Simulation summary

Q: What does PET-OMAD-S (machine-learned potential) give for intermetallic Zr2Ni (space group I4/mcm, no. 140) (external pressure of 4 GPa) (remark: without LO-TO splitting)?
A: The highest zone-center phonon is 248 cm⁻¹.

Q: What does DFT (PBE) give for the indium aluminum phosphide In2AlP3 (space group I-4m2, no. 119)?
A: The electron effective mass is 0.10 electron masses.